Simulation summary

We ran r²SCAN on intermetallic Cr2Mn (C2/m) (+1.5% (010) biaxial strain) and found that its first-shell Cr bond distance (max.) is 2.453 Å and its perpendicular strain ε_⊥ along the (010) normal is -0.962 %.